Simulation summary

compound  symmetry  system  theory  remark  result
Ti4Nb2Mo  -  film, in (001) orientation,, ~12 Å slab cut parallel to {11-20} of the hexagonal parent structure, with Ta occupying the outermost Nb sites  v2-sregTM  -  density of states within about 0.2 eV of the Fermi energy 1.405 states/eV per atom
Ca2Mg3Ir  No. 194  -  mBEEF  doubtful: it includes the strain energy of another functional's geometry  E_form -0.19 eV/atom
V3Pd2  No. 139  neutral C interstitial, 25-atom supercell, referenced to the pure elements  GGA-PBEsol  -  E_form -0.15 eV
Sc6ReO12  No. 148  -  r²SCAN  -  theoretical maximum bandgap in the neighbourhood of the Fermi energy 1.914 eV; theoretical energy of the lowest unoccupied state relative to the highest occupied state 0.424 eV
Ir2CuAl4(0001)  No. 166  t_film = 13.3 Å  HISS+SOC  doubtful: the k-mesh, or the interpolation on it, may be too coarse  density of states within about 0.2 eV of the Fermi energy 0.154 states/eV per atom
HgZnS2  Pm  neutral S interstitial, 24-atom cell, from the pure elements  r²SCAN  -  E_form 1.73 eV
AuZn4Ga(110)  No. 123  t_film = 9.7 Å  GGA-PBEsol  -  work function φ 4.39 eV
VMoPd  No. 129  -  SevenNet-0 (machine-learned potential)  -  volume 14.7 A^3/atom
Cr2Pd3Pt3  No. 69  -  r²SCAN-L  doubtful: it includes the strain energy of another functional's geometry  energy of mixing ΔE_mix (reference states: CrPt3 and CrPd3, both in space group Pm-3m) -17.38 meV/atom
Mg2AgInS4  No. 8  -  PET-OMat-S (machine-learned potential)  -  compression modulus 50 GPa
In5PAs4(100)  No. 44  t_film = 4.3 Å  HSE  -  avg. NN distance r_NN 2.552 angstrom; film thickness (nucleus to nucleus) 2.811 angstrom; minimum distance between any two atoms 2.485 angstrom
Pb2HfRuO6  No. 87  neutral missing O atom (site 2 of 2), 30-atom supercell, referenced to the pure elements  r²SCAN  -  E_form 4.14 eV
TiTa2NbCo8  Cm  Hf substituting for Ta (next to 12 Co, 3 Ta and 1 Ti), 1 in 6  r²SCAN  -  energy of substitution -0.39 eV
NbMo2Ir  No. 40  -  PET-MAD-S 1.6 (machine-learned potential)  -  volume 15.9 A^3/atom
Cs2PbCl6  P-3m1  (10-10) surface, 18.9 Å film  GGA-PBEsol  -  EA 5.00 eV
HfZrN2  No. 59  -  GGA-PBEsol  without LO-TO splitting  top zone-centre optical mode 651 cm^-1
LaYSbO2  No. 107  neutral missing Sb atom, 25-atom host supercell  r²SCAN  -  mean radial shift ⟨Δr⟩ of the defect's first neighbours (negative if inward) -0.043 angstrom; max. displacement of host atoms 0.181 angstrom
RbBrF2  No. 166  -  HSE  -  theoretical E_g 4.63 eV
Ta3Au2(001)  No. 139  t_film = 15.2 Å  WC  -  work function φ 4.73 eV
MgSc2SnSi  Pmc21  -  HSE  -  theoretical E_g 0.00 eV
Ta2Si  No. 140  Nb at the Si position, sublattice concentration 1/8  GGA-PBEsol  -  energy of substitution 3.98 eV
GeTi3O8  No. 10  H at the O position (site 1 of 4), 6.25% H doping  LDA  doubtful: the moment doesn't fit the electron count, so bands are partly filled on this k-mesh  net magnetic moment of the simulation cell (spin only) 0.505 μ_B; maximum atom-resolved spin moment 0.181 μ_B
FePtNi  C2  (001) surface, 10.6 Å film  vdW-DF-cx  -  magnetic moment per atom 1.31 Bohr magnetons per atom
Mn2ZnGa(110)  No. 225  t_film = 6.2 Å  GGA-PBEsol  doubtful: this method may have relaxed the cell to another structure than the given one  work function φ 4.82 eV